Crystal	Space group	Functional	Remark	Formation enthalpy [eV/atom]
PdAu3Cu4Sn4	I4mm	r²SCAN	-	-0.10
Sn3Ge2	No. 8	r²SCAN	-	0.24
Pd6ZnIn5	No. 12	LDA	doubtful: it includes the strain energy of another functional's geometry	-0.50
Hf2Co3Ge	No. 194	MACE-MPA-0 (machine-learned potential)	-	-0.51
Mg3In	No. 194	r²SCAN	-	-0.11
Pt3Ag2	No. 166	HSE06	doubtful: it includes the strain energy of another functional's geometry	-0.05
Li3PSe4	No. 31	LDA	doubtful: it includes the strain energy of another functional's geometry	-0.76
VPd2NiGe2	No. 115	HSE06	doubtful: it includes the strain energy of another functional's geometry	-0.43
Co6GaAl5	Cmmm	r2SCAN+rVV10	-	-0.48
Zr2TiIr2RhIn3	No. 38	r²SCAN	-	-0.70
rosiaite-type CaSb2O6	-	GGA-PBEsol	-	-1.97
IrNi6Cu3Ag2	No. 71	GGA-PBEsol	-	0.19
Sr6CuAg5Zn6	No. 189	HSE06	doubtful: it includes the strain energy of another functional's geometry	-0.15
Sr2GdO4	No. 55	MACE-MPA-0 (machine-learned potential)	-	-2.91
ZrTiTe4	No. 12	SevenNet-l3i5 (machine-learned potential)	doubtful: it includes the strain energy of another functional's geometry	-0.80
Nb3AsS6	No. 11	GGA-PBEsol	-	-0.83